First-principles data

Task: estimate the PBEsol result for an ordered substitutional alloy with Pb occupying 1/16 of the Cu sites in copper (Fm-3m, cubic) (neutral Cu15Pb cell with Im-3m symmetry, [110] tension, lateral contraction and shears free to relax) (remark: not checked against measurements; earlier instabilities weren't tested).
Answer: ideal tensile strength (first peak of the true stress) 3.84 GPa, engineering tensile strain at the peak stress 6.8 % and change in the ideal tensile strength from the pure host's -32.3 %

Task: estimate the RPBE result for the Σ3 (110) twist grain boundary in bcc Mo (elongated perpendicular to the interface at 0 K, in-plane lattice constrained, 39-site bicrystal, least width 2.7 Å, interfaces separated by 15 Å, 450 eV cutoff) (remark: not checked against measurements; usually a few % past an instability).
Answer: ideal tensile strength (the highest normal stress) 36.9 GPa

Task: estimate the r2SCAN result for an ordered substitutional alloy with O occupying 1/16 of the Ge sites in germanium (Fd-3m, cubic) (neutral Imm2 Ge15O cell, uniaxial tension along [111], other stress components relaxed) (remark: not checked against measurements; the cell distorts with no load, and only one orientation of that was followed; earlier instabilities weren't tested).
Answer: ideal tensile strength (first peak of the true stress) 11.4 GPa, engineering tensile strain at the peak stress 17.5 % and change in the ideal tensile strength from the pure host's -21.6 %

Q: What does r2SCAN give for moly disilicide (P6_222, hexagonal) (C40 structure, uniaxial tension along [0001], all other stress components relaxed) (remark: this method missed its lab check; treated as a metal, though r2SCAN gives it a small gap; in r2SCAN an instability sets in before the peak)?
A: The ideal tensile strength (first peak of the true stress) is 36.5 GPa and the ratio of the ideal strength to the Young's modulus is 0.095.

Task: estimate the PBEsol result for an ordered substitutional alloy with Ti occupying 1/16 of the W sites in wolfram (Im-3m, cubic) (charge-neutral W15Ti cell with Pm-3m symmetry, uniaxial tensile loading along [100], all other stress components relaxed to zero) (remark: not checked against measurements; earlier instabilities weren't tested).
Answer: ideal tensile strength (first peak of the true stress) 31.1 GPa, engineering tensile strain at the peak stress 15 % and change in the ideal tensile strength from the pure host's 4.3 %

Task: estimate the HSE06 on r²SCAN geometries result for InAs (F-43m) (under a constant hydrostatic pressure of 8 GPa, in tension along [100], other stresses relaxed, stress and strain counted from the hydrostatic state) (remark: not checked against measurements; in r2SCAN an instability sets in before the peak).
Answer: ideal tensile strength (estimated at r2SCAN's peak strain) 19.3 GPa